DFT results

With SevenNet-0 (machine-learned potential), we obtain for TaWCo6 (P4/mmm) (remark: without LO-TO splitting) a highest Γ-point phonon frequency of 230 cm-1.
Calculations on B20 rhodium silicide (P2_13) with LDA yield a lowest optical phonon frequency at Γ (imaginary shown as negative) of 117.1 cm-1.
Calculations on Hf3ZrO8 (Amm2) (-0.8% biaxial strain in the (100) plane) with PET-OMAD-S+D3(BJ) (machine-learned potential) yield a strain energy per atom of 1.325 meV/atom and a mean in-plane stress σ∥ (positive = tensile) of -2.589 GPa.
With LDA+U, we obtain for Rb3CrBr6 (I4/mmm) a V/N of 37 Å3/atom.
With PBE, we obtain for cubic double perovskite MgSr2TeO6 (Fm-3m) (remark: doubtful) a harmonic average of the effective mass of holes over crystal directions of 1.118 mₑ.
Calculations on a freestanding sheet of Sb4SeTe5 (+0.5% biaxial strain in its plane) with PBE0@PBE yield an electron affinity χ of 4.1 eV.
With HSE06, we obtain for a freestanding sheet of WS2 (tungsten disulfide) (-1% biaxial strain in its plane) an electron affinity χ of 3.6 eV.
With PET-MAD-S 1.6+D3(BJ) (machine-learned potential), we obtain for Sn2Ge2SSe7 (Cm) a V/N of 24 Å3/atom.
Calculations on Sn2Ge3Si3 (Cm) (-1% uniaxial strain along [100]) with PBEsol (remark: doubtful: the gap is so narrow that the bands may be crossed or inverted) yield a theoretical energy band gap of 0.1 eV.
With PBE+D3(BJ), we obtain for Sc2CuS3Se (P-6m2) (+0.75% uniaxial strain along [11-20]) a net magnetization of 0.1 Bohr magnetons per atom.
Calculations on TaNbP2 (P3m1) with PBE yield an electronic DOS g(EF) of 0.442 states/eV per atom and a mean Fermi velocity ⟨vF⟩ of 2.031 10⁵ m/s.
Calculations on Hf2NbCN2 (P-3m1) with PBE yield a mean density of states in a window of roughly ±0.2 eV centred on EF of 0.310 states/eV per atom.